Formula, Symmetry, Case, Method, Result
Sr2TiSnO6, I4/m, "(100) surface, 5.7 Å film", PBE, calculated smallest direct gap 3.020 eV
thortveitite-type In2Ge2O7, -, "substitutional nitrogen impurity at the oxygen site (site 2 of 3), 7.14% N", PBE, lattice constant a 6.692 Å; lattice constant b 9.010 Å; lattice constant c 5.027 Å; mean distance from the doped site to its 2 nearest neighbours 1.857 Å; change in volume per atom -0.472 %